{"compound": "iPrOH adsorbed on bare TiN(111), ending in Ti", "system": "undissociated, 1.08 molecules/nm²", "method": "vdW-DF2", "remark": "at best metastable, as a reacted form is lower in r2SCAN+rVV10", "shortest bond from adsorbate O to surface Ti [Å]": 2.37}